crystal; space group; case; functional; remark; κ_lat [W/m-K]; lattice contribution to thermal conductivity in the isotopically pure limit [W/m-K]; lattice contribution to the thermal conductivity with 100 nm grains [W/m-K]; lattice thermal diffusivity (D_lat) [mm²/s]; isochoric volumetric heat capacity [MJ/(m³ K)]; heat-capacity-weighted anharmonic phonon linewidth as a percentage of frequency
Li2CaSiO4; No. 121; at T = 300 K; r²SCAN; -; 7.9; 8.1; 6.1; 2.8; 2.79; 1.7
TiCu2; No. 63; at T = 300 K; r²SCAN; "metallic, and in good metals electrons carry most of the heat; the lattice part leaves out scattering by electrons, so may be too high"; 8.4; 8.6; 6.8; 2.8; 2.95; 1.0